Calculated properties

We ran r2SCAN+rVV10 on C2 Nb1 Sc1 in #166 and found that its magnetic moment is 0.0 μB per atom.

When Cu1 La8 Te7 in #225 is calculated with r2SCAN+rVV10, the magnetic moment is 0.0 μB per atom.

When O6 Pt1 Sr4 in #64 is calculated with r²SCAN, the magnetic moment is 0.0 μB per atom.

When K6 Se10 Y1 Zr4 in #2 is calculated with r2SCAN+rVV10, the magnetic moment is 0.0 μB per atom.

When Cs5 Ge3 in #5 is calculated with r²SCAN, the magnetic moment is 0.0 μB per atom.

We ran r2SCAN+rVV10 on Ga2 S1 Te2 in #9 and found that its magnetic moment is 0.0 μB per atom.

When B1 Hg23 Li1 Mg7 S32 in #1 is calculated with HSEsol, the magnetic moment is 0.0 μB per atom.

When C3 Nb2 Zr1 in #12 is calculated with r²SCAN, the magnetic moment is 0.0 μB per atom.

We ran r2SCAN+rVV10 on LiZnIn7Te8 in R3m and found that its magnetic moment is 0.0 μB per atom.

We ran r²SCAN on Au2 Co2 Ta2 W1 in #139 and found that its magnetic moment is 0.0 μB per atom.

When ZrSiO4 in Ia-3d is calculated with GGA-PBEsol, the magnetic moment is 0.0 μB per atom.

We ran r²SCAN on ordered Mg$_{0.25}$Zn$_{2.75}$Pt in #123 and found that its magnetic moment is 0.0 μB per atom.

When Ta12TlGe3C6Se6 in P-62m is calculated with r²SCAN, the magnetic moment is 0.0 μB per atom.

We ran r2SCAN+rVV10 on In3 Sb1 Se3 in #62 and found that its magnetic moment is 0.0 μB per atom.

When As1 Ge2 Tc3 in #62 is calculated with r2SCAN+rVV10 (remark: the magnetic order is undecided), the magnetic moment is 0.0 μB per atom.

We ran r2SCAN+U on Li1 Mg3 O16 Si1 Ti7 in #1 and found that its magnetic moment is 0.0 μB per atom.

We ran r²SCAN on C2 Pd2 Ti3 in #166 and found that its magnetic moment is 0.0 μB per atom.

When La7YZr6N14 in R-3 is calculated with r²SCAN, the magnetic moment is 0.0 μB per atom.

When Sc6Pd7Al16 in Fm-3m is calculated with r²SCAN (remark: the magnetic order is undecided), the magnetic moment is 0.1 μB per atom.

We ran r²SCAN on W5Re2Ge2 in I4/mmm and found that its magnetic moment is 0.0 μB per atom.

When Li2MnW3O12 in P2/c is calculated with r2SCAN+U, the magnetic moment is 0.0 μB per atom.

When Cu2Ga in P-62m is calculated with r²SCAN, the magnetic moment is 0.0 μB per atom.

When La1 Li1 Ni1 in #62 is calculated with GGA-PBEsol, the magnetic moment is 0.0 μB per atom.

We ran r2SCAN+rVV10 on thallium(I) oxalate in #55 and found that its magnetic moment is 0.0 μB per atom.